Simulation summary

vacant O site near the interface of SiO2 on the (001) surface of Si0.75Ge0.25 strained to Si, 0.9 Å into the Si0.75Ge0.25 from interface 1, total charge 0, reaction: among the atoms of Si-Si + NH3, a step that breaks N-H and forms Si-H
functional: r2SCAN+rVV10
remark: one path at one site in one model; not checked against measurements
reaction energy: -0.38 eV